DFT results

W substitution for Ti at the (113) TB of C54 TiSi₂, one solute atom per 0.72 nm², substituted for Ti lying 0.5 Å from the boundary plane, a and c taken as the shortest and longest axes by r2SCAN meta-GGA (remark: not checked against measurements) => segregation energy from a substitutional site in bulk TiSi2 (negative if bound) 0.41 eV